Simulation summary

Task: estimate the r2SCAN-D4//ωB97X-D3(BJ) result for the Si(NH$_2$)$_3$ + H⁻ channel of DEA to gaseous SiH(NH$_2$)$_3$ (remark: not checked against measurements).
Answer: thermochemical threshold energy at 0 K 3.14 eV

Q: What does B2GP-PLYP-D3(BJ)//ωB97X-D3(BJ) give for the gas-phase dissociative ionization e⁻ + SiH3(NHtBu) → SiH3⁺ + NHtBu + 2 e⁻ (remark: not checked against measurements)?
A: The thermochemical threshold energy at 0 K is 12.10 eV.

Q: What does r2SCAN-D4//ωB97X-D3(BJ) give for the gas-phase dissociative ionization e⁻ + RhI4 → RhI3 + I⁺ + 2 e⁻ (remark: not checked against measurements; includes a large, rough spin-orbit shift; a ground state's spin is unsure)?
A: The thermochemical threshold energy at 0 K is 12.18 eV.

Q: What does r2SCAN-D4//ωB97X-D3(BJ) give for the gas-phase ion-pair formation e⁻ + CoCl2(OMe2) → CoCl2⁻ + Me2O⁺ + e⁻ (remark: not checked against measurements)?
A: The thermochemical threshold energy at 0 K is 7.77 eV.

Q: What does CCSD(T)//ωB97X-D3(BJ) give for the gas-phase dissociative ionization e⁻ + AlMe2(OSiH3) → AlMe2 + SiH3O⁺ (rearranged) + 2 e⁻ (remark: not checked against measurements)?
A: The thermochemical threshold energy at 0 K is 12.16 eV.

Task: estimate the ωB97M-V//ωB97X-D3(BJ) result for dissociative electron capture by gaseous NbOCl to give NbCl⁻ and atomic oxygen (remark: not checked against measurements; a ground state's spin is unsure).
Answer: thermochemical threshold energy at 0 K 6.39 eV

Q: What does r2SCAN-D4//ωB97X-D3(BJ) give for the gas-phase dissociative electron attachment e⁻ + nPrOH → nPr⁻ + OH (parent molecule: 1-propanol) (remark: not checked against measurements)?
A: The thermochemical threshold energy at 0 K is 3.90 eV.

Q: What does ωB97M-V//ωB97X-D3(BJ) give for the polar dissociation of an isolated IrO$_2$H$_2$ molecule to Ir(O)H$_2$⁺ and O⁻ by electron impact (remark: not checked against measurements; unsure, as CCSD(T) disagrees)?
A: The thermochemical threshold energy at 0 K is 12.25 eV.

Q: What does CCSD(T)//ωB97X-D3(BJ) give for the gas-phase DI channel e⁻ + HCS → 2e⁻ + CH⁺ + S (remark: not checked against measurements)?
A: The thermochemical threshold energy at 0 K is 16.52 eV.

Q: What does B2GP-PLYP-D3(BJ)//ωB97X-D3(BJ) give for the gas-phase dissociative electron attachment e⁻ + P(vinyl)3 → P(vinyl)2 + C2H3⁻ (remark: not checked against measurements)?
A: The thermochemical threshold energy at 0 K is 2.56 eV.

Q: What does PBE0-D3(BJ)//ωB97X-D3(BJ) give for the gas-phase dissociative electron attachment e⁻ + ZnMe(hfac) → ZnMe + hfac⁻ (hfac: hexafluoroacetylacetonato) (remark: not checked against measurements)?
A: The thermochemical threshold energy at 0 K is 0.38 eV.

Q: What does ωB97M-V//ωB97X-D3(BJ) give for the gas-phase dissociative ionization e⁻ + SiH3CH2SiH2Me → SiH3CH2SiH2 + CH3⁺ + 2 e⁻ (parent molecule: 1,3-disilabutane) (remark: not checked against measurements)?
A: The thermochemical threshold energy at 0 K is 13.59 eV.

Task: estimate the ωB97M-V//ωB97X-D3(BJ) result for the gas-phase dissociative electron attachment e⁻ + nBu → C2H5⁻ + C2H4 (parent molecule: butyl radical) (remark: not checked against measurements).
Answer: thermochemical threshold energy at 0 K 1.18 eV

Task: estimate the B2GP-PLYP-D3(BJ)//ωB97X-D3(BJ) result for the gas-phase dissociative ionization e⁻ + IrO2F → IrO2⁺ + F + 2 e⁻ (remark: not checked against measurements).
Answer: thermochemical threshold energy at 0 K 14.34 eV

Task: estimate the r2SCAN-D4//ωB97X-D3(BJ) result for the gas-phase DI channel e⁻ + RuO$_2$F$_2$ → 2e⁻ + RuOF$_2$⁺ + O (remark: not checked against measurements; a ground state's spin is unsure).
Answer: thermochemical threshold energy at 0 K 14.36 eV

Task: estimate the B2GP-PLYP-D3(BJ)//ωB97X-D3(BJ) result for the gas-phase dissociative ionization e⁻ + TiCp(OMe)3 → TiCp(OMe)2⁺ + OCH3 + 2 e⁻ (remark: not checked against measurements).
Answer: thermochemical threshold energy at 0 K 9.88 eV

Task: estimate the r2SCAN-D4//ωB97X-D3(BJ) result for the gas-phase dissociative ionization e⁻ + Fe(CO)3(NMe3) → Fe(CO)3 + NMe3⁺ + 2 e⁻ (remark: not checked against measurements).
Answer: thermochemical threshold energy at 0 K 8.96 eV

Task: estimate the PBE0-D3(BJ)//ωB97X-D3(BJ) result for the gas-phase dissociative ionization e⁻ + Mo(CO)(N2) → Mo(CO) + N2⁺ + 2 e⁻ (remark: not checked against measurements; a ground state's spin is unsure).
Answer: thermochemical threshold energy at 0 K 16.63 eV

Task: estimate the ωB97M-V//ωB97X-D3(BJ) result for the gas-phase dissociative ionization e⁻ + GeH2 → GeH + H⁺ + 2 e⁻ (remark: not checked against measurements).
Answer: thermochemical threshold energy at 0 K 16.35 eV

Q: What does CCSD(T)//ωB97X-D3(BJ) give for the gas-phase dissociative ionization e⁻ + W(NtBu) → W⁺ + NtBu + 2 e⁻ (remark: not checked against measurements; a large triples correction)?
A: The thermochemical threshold energy at 0 K is 13.21 eV.

Q: What does ωB97M-V//ωB97X-D3(BJ) give for the MoO(OH) + O⁻ channel of DEA to gaseous MoO$_2$(OH) (remark: not checked against measurements)?
A: The thermochemical threshold energy at 0 K is 4.68 eV.

Task: estimate the PBE0-D3(BJ)//ωB97X-D3(BJ) result for the gas-phase ion-pair formation e⁻ + Co(CO)2(NO)(CNMe) → Co(CO)(NO)(CNMe)⁻ + CO⁺ + e⁻ (CNMe: methyl isocyanide) (remark: not checked against measurements; the double hybrid and the other functionals disagree).
Answer: thermochemical threshold energy at 0 K 14.21 eV

Task: estimate the B2GP-PLYP-D3(BJ)//ωB97X-D3(BJ) result for the F⁻ + CF$_3$CFCHCH$_2$⁺ ion-pair channel of gas-phase C$_2$F$_5$CH=CH$_2$ under electron impact (parent molecule: 3,3,4,4,4-pentafluoro-1-butene) (remark: not checked against measurements).
Answer: thermochemical threshold energy at 0 K 9.41 eV

Task: estimate the r2SCAN-D4//ωB97X-D3(BJ) result for the gas-phase ion-pair formation e⁻ + ScCl2(SMe) → ScCl2⁺ + SMe⁻ + e⁻ (remark: not checked against measurements).
Answer: thermochemical threshold energy at 0 K 9.00 eV